Computed values

formula  symmetry  system  theory  remark  result
LaIr2GeSi  I4mm, tetragonal  neutral vacant iridium site, 25-atom cell  HLE17  -  density of states within about 0.4 eV of the Fermi energy 0.854 states/eV per atom
TiNi2CuAl2  Amm2  neutral B interstitial, 24-atom cell  PBEsol  -  density of states within about 0.4 eV of the Fermi energy 0.610 states/eV per atom
VCr3  P4/mmm  -  PBEsol  -  density of states within about 0.4 eV of the Fermi energy 0.608 states/eV per atom
CaLa2Si2  P4/mbm, tetragonal  neutral vacant silicon site, 30-atom cell  r²SCAN  -  density of states within about 0.4 eV of the Fermi energy 0.481 states/eV per atom
Mg5Zn2In  Fmmm, orthorhombic  neutral magnesium self-interstitial, 32-atom cell  PBEsol  -  density of states within about 0.4 eV of the Fermi energy 0.389 states/eV per atom
MgVGaO4  Imma, orthorhombic  -  r²SCAN  doubtful: the cells may differ in a second way, such as a distortion that only some of them made, so their differences needn't come from the stated change  density of states within about 0.4 eV of the Fermi energy 0.268 states/eV per atom
Sc6Ir5Pt  Cmmm, orthorhombic  -  r²SCAN+SOC  -  density of states within about 0.4 eV of the Fermi energy 0.308 states/eV per atom
AgCu4Sn  F-43m  neutral Cu vacancy, 24-atom cell  PBEsol  -  density of states within about 0.4 eV of the Fermi energy 0.380 states/eV per atom
MnAl12  Im-3  Co substituting for Al, 4.17% Co  r²SCAN  -  density of states within about 0.4 eV of the Fermi energy 0.431 states/eV per atom
TiPt3Te8  P-3m1, trigonal  neutral vacant tellurium site (site 1 of 4), 36-atom cell  r²SCAN+D3(BJ)  -  density of states within about 0.4 eV of the Fermi energy 0.470 states/eV per atom
B3AlSb3As  Pmm2, orthorhombic  -  PBEsol  -  density of states within about 0.4 eV of the Fermi energy 0.094 states/eV per atom
CoAsS  Pmn2_1, orthorhombic  neutral antisite arsenic on the cobalt sublattice, 24-atom cell  vdW-DF-cx  -  density of states within about 0.4 eV of the Fermi energy 0.318 states/eV per atom
Sn2Si6C7Ge  R3m, rhombohedral  -  GFN1-xTB (tight binding)  -  density of states within about 0.4 eV of the Fermi energy 0.057 states/eV per atom
AgCuAu2Sn2  Cmme  -  PBEsol  -  density of states within about 0.4 eV of the Fermi energy 0.320 states/eV per atom
WTi2VC4  R-3m, rhombohedral  neutral vacant carbon site (next to 3 Ti and 3 V), 32-atom cell  HSE06  -  density of states within about 0.4 eV of the Fermi energy 0.305 states/eV per atom
Mg3Ir2CuIn3  P-62m  Li substituting for Mg, 1 in 9  HSE06  -  density of states within about 0.4 eV of the Fermi energy 0.308 states/eV per atom
Hf2Zr5NbN8  P2/m  -  PBEsol  -  density of states within about 0.4 eV of the Fermi energy 0.323 states/eV per atom
W4Mo  I4/m  neutral W vacancy, 25-atom cell  HSE06  -  density of states within about 0.4 eV of the Fermi energy 0.421 states/eV per atom
B2 CoAl  Pm-3m, cubic  nickel on the cobalt site, 1 in 16  r²SCAN  -  density of states within about 0.4 eV of the Fermi energy 0.491 states/eV per atom
YRu2Ga2B  P4/mmm  neutral Ru-on-Ga antisite, 24-atom cell  WC  -  density of states within about 0.4 eV of the Fermi energy 0.497 states/eV per atom
TaSi2  P3112  V substituting for Si, 1 in 18  r²SCAN  -  density of states within about 0.4 eV of the Fermi energy 0.323 states/eV per atom
Hf6TiN7  R-3, rhombohedral  -  BEEF-vdW  doubtful  density of states within about 0.4 eV of the Fermi energy 0.350 states/eV per atom
ScPt2Ag  I4/mmm, tetragonal  cadmium on the silver site, 1 in 8  r²SCAN  -  density of states within about 0.4 eV of the Fermi energy 0.330 states/eV per atom
Mo3VSe8  P-6m2, hexagonal  chromium on the molybdenum site (site 2 of 2), 1 in 9  r²SCAN  doubtful  density of states within about 0.4 eV of the Fermi energy 0.125 states/eV per atom; spin polarisation near the Fermi level -25.58 %; cell spin magnetic moment 2.995 μB; largest local magnetic moment (spin contribution) 1.763 μB
ZrCu4Al  F-43m, cubic  cadmium on the aluminum site, 25% Cd  MGGAC  -  density of states within about 0.4 eV of the Fermi energy 0.451 states/eV per atom
Hf3Co2Cu  P4/mmm, tetragonal  iron on the copper site, 1 in 4  PBEsol  -  density of states within about 0.4 eV of the Fermi energy 0.878 states/eV per atom; spin polarisation near the Fermi level -0.46 %; cell spin magnetic moment 3.457 μB; largest local magnetic moment (spin contribution) 0.714 μB
Sn2S3Te  P1  -  r²SCAN+D3(BJ)  -  density of states within about 0.4 eV of the Fermi energy 0.149 states/eV per atom
Mo4GaSe8  F-43m  Fe substituting for Ga, 1 in 4  r²SCAN  -  density of states within about 0.4 eV of the Fermi energy 0.454 states/eV per atom; spin polarisation near the Fermi level -15.78 %; cell spin magnetic moment 8.966 μB; largest local magnetic moment (spin contribution) 3.642 μB
Nb3CN2  P-6m2, hexagonal  fluorine on the nitrogen site (site 2 of 3), 1 in 16  HSE06  -  density of states within about 0.4 eV of the Fermi energy 0.257 states/eV per atom
CaNiAl  Pbcm, orthorhombic  -  PBEsol  -  density of states within about 0.4 eV of the Fermi energy 0.531 states/eV per atom; GH 32.71 GPa; VRH-averaged elastic modulus E 84.41 GPa; ν (Hill average) 0.290; isotropic aggregate VP 5.449 km s⁻¹; vt (polycrystal) 2.963 km s⁻¹
Ga2NAs  R3m  neutral Ga vacancy (4-fold site), 28-atom cell  PBEsol  doubtful  density of states within about 0.4 eV of the Fermi energy 0.139 states/eV per atom
delafossite PdCoO2  R-3m  Mo substituting for Co, 1 in 7  r²SCAN  -  density of states within about 0.4 eV of the Fermi energy 0.323 states/eV per atom; spin polarisation near the Fermi level 26.94 %; cell spin magnetic moment 2.84 μB; largest local magnetic moment (spin contribution) 1.806 μB